{"compound": "silicon-I", "system": "(C_{Si} + Cu_{i}) complex, total spin moment of 1 μB in the 0 charge state and 0 μB in the -1 charge state, with a metastable structure in the 0 charge state", "method": "DD-r2SCAN", "remark": "one charge is never the lowest (negative U); the pair isn't bound at some charges; one vibration describes it poorly; such barriers missed their lab check, and real ones can be far lower", "classical barrier for electron capture at charge state 0 (configuration-coordinate diagram) [eV]": 0.02, "nonradiative electron capture barrier in the Marcus approximation, charge state 0 before capture [eV]": 0.00, "Marcus barrier for hole capture in charge state -1 [eV]": 0.11}
{"compound": "β-silicon nitride", "system": "Cd_{Si}, net spin moment: 2 μB for charge 0, 1 μB for charge -1", "method": "HISS", "remark": "the spin is unsure; from an extrapolated curve; such barriers missed their lab check, and real ones can be far lower", "classical hole trapping barrier from configuration-coordinate potential energy curves, defect charge -1 before capture [eV]": 0.05}
{"compound": "monoclinic hafnia", "space_group": "P2_1/c", "system": "P_{O}, 4-fold Hf-coordinated O site, mean distance 2.20 Å, total magnetic moment 0 μB for q = +5 and 1 μB for q = +4, metastable configuration for q = +5", "method": "DD-r2SCAN", "remark": "it has rearranged away from the named sites; one charge is never the lowest (negative U); an unsure charge correction; the carrier moves to other atoms on the way, and a lower barrier may exist; one vibration describes it poorly; such barriers missed their lab check, and real ones can be far lower", "classical barrier for electron capture at charge state +5 (configuration-coordinate diagram) [eV]": 1.67, "nonradiative electron capture barrier in the Marcus approximation, charge state +5 before capture [eV]": 0.30}
{"compound": "wurtzite GaN", "space_group": "P63mc", "system": "Hg on Ga's site, net spin 1 μB at charge 0 and 0 μB at charge -1", "method": "HISS", "remark": "such barriers missed their lab check, and real ones can be far lower", "classical barrier for electron capture at charge state 0 (configuration-coordinate diagram) [eV]": 1.93, "Marcus barrier for hole capture in charge state -1 [eV]": 0.09}
{"compound": "monoclinic zirconium dioxide", "space_group": "P2_1/c", "system": "Re_{Zr}, net spin moment: 0 μB for charge +3, 1 μB for charge +2", "method": "HISS", "remark": "the host also self-traps holes; such barriers missed their lab check, and real ones can be far lower", "classical hole trapping barrier from configuration-coordinate potential energy curves, defect charge +2 before capture [eV]": 0.15, "Marcus barrier for hole capture in charge state +2 [eV]": 0.11}
{"compound": "alpha-aluminum oxide", "space_group": "R-3c", "system": "Rh_{Al}, net spin moment: 0 μB for charge 0, 1 μB for charge -1", "method": "HISS", "remark": "the carrier changes its orbital on the way; from an extrapolated curve; such barriers missed their lab check, and real ones can be far lower", "classical barrier for electron capture at charge state 0 (configuration-coordinate diagram) [eV]": 0.58}
{"compound": "IGZO", "space_group": "P2/m", "system": "P_{O}, cation-ordered structure, O site coordinated by 3 In + 1 Zn, average distance 2.12 Å, total magnetic moment 0 μB for q = +7 and 1 μB for q = +6, metastable configuration for q = +7", "method": "HSE06", "remark": "it has rearranged away from the named sites; one charge is never the lowest (negative U); an unsure charge correction; one vibration describes it poorly; such barriers missed their lab check, and real ones can be far lower", "classical hole trapping barrier from configuration-coordinate potential energy curves, defect charge +6 before capture [eV]": 0.15}
{"compound": "wurtzite zinc(II) oxide", "space_group": "P6_3mc", "system": "V_{Zn}, net spin moment: 3 μB for charge +1, 2 μB for charge 0", "method": "r²SCAN", "remark": "one charge would lose its carrier to a band; depends on the cell's size; from an extrapolated curve; such barriers missed their lab check, and real ones can be far lower", "classical barrier for electron capture at charge state +1 (configuration-coordinate diagram) [eV]": 1.60}
{"compound": "germanium-I", "system": "O_{Ge}, net spin moment: 1 μB for charge -1, 0 μB for charge -2", "method": "HISS", "remark": "it has rearranged away from the named sites; from an extrapolated curve; such barriers missed their lab check, and real ones can be far lower", "classical hole trapping barrier from configuration-coordinate potential energy curves, defect charge -2 before capture [eV]": 0.77}
{"compound": "zinc-blende Si0.5Ge0.5", "space_group": "F-43m", "system": "C_{i}, chemically ordered alloy, total spin moment of 1 μ_B in the +1 charge state and 0 μ_B in the 0 charge state", "method": "r²SCAN", "remark": "such barriers missed their lab check, and real ones can be far lower", "classical barrier for electron capture at charge state +1 (configuration-coordinate diagram) [eV]": 0.92, "nonradiative electron capture barrier in the Marcus approximation, charge state +1 before capture [eV]": 0.95, "Marcus barrier for hole capture in charge state 0 [eV]": 0.00}
{"compound": "α-quartz silicon dioxide", "space_group": "P3_221", "system": "(As_{Si} + H_{i}) complex, total spin moment of 1 μB in the -1 charge state and 0 μB in the -2 charge state, with a metastable structure in the -1 charge state", "method": "r²SCAN", "remark": "one charge is never the lowest (negative U); the pair isn't bound at some charges; such barriers missed their lab check, and real ones can be far lower", "classical barrier for electron capture at charge state -1 (configuration-coordinate diagram) [eV]": 0.06, "nonradiative electron capture barrier in the Marcus approximation, charge state -1 before capture [eV]": 0.05, "Marcus barrier for hole capture in charge state -2 [eV]": 1.89}
{"compound": "ordered Hf0.5Zr0.5O2", "space_group": "Pc", "system": "Co_{Hf}, net spin moment: 5 μB for charge 0, 4 μB for charge -1", "method": "HSE06", "remark": "the same atoms are lower as another defect; a real capture probably passes through an excited state; the host also self-traps holes; such barriers missed their lab check, and real ones can be far lower", "classical hole trapping barrier from configuration-coordinate potential energy curves, defect charge -1 before capture [eV]": 0.00, "Marcus barrier for hole capture in charge state -1 [eV]": 0.00}